Computed values

AsCdInS (R3m, no. 160)
functional: r²SCAN+rVV10
rms vibrational amplitude of cadmium along a single axis at T = 0 K: 0.047 Å
rms vibrational amplitude of indium along a single axis at T = 0 K: 0.043 Å
rms vibrational amplitude of arsenic along a single axis at T = 0 K: 0.044 Å
rms vibrational amplitude of sulfur along a single axis at T = 0 K: 0.054 Å

Ca$_{8}$Pt$_{2}$Rh$_{3}$ (Cmmm, no. 65)
functional: r²SCAN
electric field gradient V$_{zz}$ at Pt: -9.62 ×10²¹ V/m²
EFG asymmetry parameter η at the Pt site: 0.14

LiAg2IrF8 (P2/m)
functional: r²SCAN+rVV10
unsigned on-site spin magnetic moment (Ir, w/ SOC): 0.28 μB

BeGeAsP (I212121)
functional: r²SCAN
α$_{e}$: 0.107
polaron binding energy E$_{pol}$ (electron): 4.6 meV
electron-polaron mass m$_{pol}$: 0.40 mₑ
polaron-renormalized hole effective mass: 0.37 mₑ